First-principles data

According to DFT-LDA, Hg3BeSe2Te2 [Pmm2] (remark: doubtful: it includes the strain energy of another functional's geometry) has an E_f of -0.21 eV atom⁻¹.
At the HSE level, ordered Fe3Sn0.5Ge0.5 [#123] shows a lowest ω_opt(Γ) (< 0 if imaginary) of -133.5 cm-1.
According to TM, PdNi2Ga [#123] has a total magnetic moment per atom of 0.21 Bohr magnetons per atom.
At the r2SCAN+D3(BJ)-ATM level, NaSc2BiO6 [R3] shows an E_f of -2.56 eV atom⁻¹.
According to GGA-PBEsol, Lu2ZnIn [I4/mmm] has a calculated electronic band gap of 0.00 eV.
At the MS-B86bl level, SrPbAlNbO6 [#216] (remark: doubtful: the cell and its end members may not have kept one structure) shows a Sr2AlNbO6–Pb2AlNbO6 mixing energy (Fm-3m endmembers as reference) of -1.752 meV per atom.
At the GW (G₀W₀@r2SCAN) level, SrCaMo2O8 [#82] shows a calculated electronic band gap of 5.74 eV.
At the LDA+U level, fluorite-type CrO2 [Fm-3m] shows a largest atomic spin magnetic moment of 2.335 μ_B.